Calculated properties

cubic Ba2LuPO6 (Fm-3m, no. 225), (001) plane strained biaxially by +1.6%, remaining dimensions unchanged by r2SCAN+rVV10+SOC → E_strained − E_unstrained 7.878 meV atom⁻¹, avg. in-plane stress (+ = tension) 6.051 GPa
rhombohedral Ca2Pd3Si (R-3m, no. 166), (11-20) in-plane biaxial strain of -1% by PET-OMat-S (machine-learned potential) → E_strained − E_unstrained 1.998 meV atom⁻¹, avg. in-plane stress (+ = tension) -1.773 GPa
trigonal Ge2Sn4Se5Te (P3m1, no. 156), (11-20) in-plane biaxial strain of -1.5% by TPSS → E_strained − E_unstrained 3.114 meV atom⁻¹, avg. in-plane stress (+ = tension) -1.290 GPa
In4Ga2As3Sb3 (P3m1), -0.5% uniaxial strain along [1-100] by PET-OMat-S (machine-learned potential) → E_strained − E_unstrained 0.112 meV atom⁻¹, uniaxial stress σ (positive in tension) -0.246 GPa
Ba2ZnSeO6 (Fm-3m), +2.4% biaxial strain in the (001) plane, other dimensions held by PET-MAD-S 1.6+D3(BJ) (machine-learned potential) → E_strained − E_unstrained 11.86 meV atom⁻¹, avg. in-plane stress (+ = tension) 5.685 GPa
tetragonal Zr2As (I4/mmm, no. 139), uniaxially strained by +1% along [001] by PET-OMAD-S (machine-learned potential) → E_strained − E_unstrained 1.231 meV atom⁻¹, uniaxial stress σ (positive in tension) 1.952 GPa
monoclinic HfSn2S5Se (Cm, no. 8), uniaxially strained by -3% along [001] by r2SCAN+D3(BJ) → E_strained − E_unstrained 2.269 meV atom⁻¹, uniaxial stress σ (positive in tension) -1.111 GPa
tetragonal BeZn4S5 (I-4m2, no. 119), (001) in-plane biaxial strain of +2.4% by BEEF-vdW → E_strained − E_unstrained 6.150 meV atom⁻¹, avg. in-plane stress (+ = tension) 2.199 GPa
CdPbGeO4 (Pmc21), -0.8% biaxial strain in the (100) plane by HSEsol+SOC → E_strained − E_unstrained 0.822 meV atom⁻¹, avg. in-plane stress (+ = tension) -1.227 GPa
hexagonal GaBNAs (P-6m2, no. 187), (0001) in-plane biaxial strain of -1% by PET-OMAD-S+D3(BJ) (machine-learned potential) → E_strained − E_unstrained 5.133 meV atom⁻¹, avg. in-plane stress (+ = tension) -5.595 GPa
chalcopyrite ZnSnP2, (001) in-plane biaxial strain of -1% by PBEsol → E_strained − E_unstrained 1.622 meV atom⁻¹, avg. in-plane stress (+ = tension) -1.128 GPa
tetragonal BSi2P (I-42d, no. 122), uniaxially strained by +1.2% along [100] by PBEsol → E_strained − E_unstrained 1.174 meV atom⁻¹, uniaxial stress σ (positive in tension) 2.237 GPa
beta-Si3N4 (P63/m, no. 176), uniaxially strained by +1% along [0001] by SG4 → E_strained − E_unstrained 1.526 meV atom⁻¹, uniaxial stress σ (positive in tension) 4.793 GPa
tetragonal Ba2HfSe4 (I4/mmm, no. 139), (001) in-plane biaxial strain of +1.5% by PBEsol+D3(BJ) → E_strained − E_unstrained 5.232 meV atom⁻¹, avg. in-plane stress (+ = tension) 1.839 GPa
VFeSb (F-43m), +1.5% uniaxial strain along [001] by PET-OMat-S (machine-learned potential) → E_strained − E_unstrained 2.572 meV atom⁻¹, uniaxial stress σ (positive in tension) 3.401 GPa
cubic BaSiF6 (Fm-3m, no. 225), (001) in-plane biaxial strain of +4.5% by PET-MAD-S 1.6 (machine-learned potential) → E_strained − E_unstrained 25.30 meV atom⁻¹, avg. in-plane stress (+ = tension) 3.866 GPa